TiNbN (P4/nmm)
functional: r²SCAN
density of states within about 0.2 eV of the Fermi energy: 0.410 states/eV per atom

InGaBP3 (P63mc), biaxially strained by -2% in the (0001) plane
functional: GGA-PBEsol
V/N: 18.1 Å3/atom

SrCa2Cd (P4mm)
functional: PET-OMat-S (machine-learned potential)
bulk modulus K: 18 GPa

Fe4Ir (I4/m), +3% uniaxial strain along [110], other dimensions held
functional: SevenNet-0 (machine-learned potential)
remark: without LO-TO splitting
highest-frequency Γ mode without LO–TO splitting: 303 1/cm

NaNCO (R3m)
functional: GGA-PBEsol
total (electronic + ionic) dielectric constant: 4.4

Tl2Ga2Se3Te (R3m)
functional: rev-vdW-DF2
remark: doubtful: the gap is so narrow that the bands may be crossed or inverted
calculated electronic band gap: 0.14 eV

TiAu5 (Cmmm), 10 GPa
functional: HSEsol
density of states within about 0.2 eV of the Fermi energy: 0.341 states/eV per atom
spin polarization ratio near the Fermi energy: 7.86 %
maximum local spin moment: 0.863 Bohr magnetons

LaCuAl3 (Fmm2)
functional: GGA-PBEsol
length of lattice vector a: 6.038 Å
cell parameter along the b axis: 6.015 Å
lattice constant c: 10.57 Å
theoretical density: 4.905 g/cm³
mean distance to the closest neighbouring atom: 2.573 Å
La–neighbour distance averaged over the 16 closest atoms: 3.322 Å